DFT results

Crystal & Space group & Functional & Remark & Result \\
\hline
ZrWGe2 & P-6m2 & PET-OMat-S (machine-learned potential) & doubtful: the cell is unstable against strain in DFT & c$_{11}$ 128.1 GPa; c$_{12}$ 170.7 GPa; c$_{13}$ 112.5 GPa; c$_{33}$ 163.7 GPa; c$_{44}$ 79.85 GPa \\
RbS$_3$Cl & R3m & SevenNet-l3i5 (machine-learned potential) & - & c$_{11}$ -11.40 GPa; c$_{12}$ 34.64 GPa; c$_{13}$ 9.08 GPa; c$_{33}$ 22.68 GPa; c$_{44}$ -0.93 GPa \\
LaN2 & Fm-3m & PET-MAD-S 1.6 (machine-learned potential) & doubtful: the cell is unstable against strain in DFT & c$_{11}$ 44.50 GPa; c$_{12}$ 128.3 GPa; c$_{44}$ 63.82 GPa \\
TiWRuAl & F-43m & GGA-PBEsol & doubtful: the cell is unstable against strain in DFT & c$_{11}$ 188.1 GPa; c$_{12}$ 221.3 GPa; c$_{44}$ 62.15 GPa \\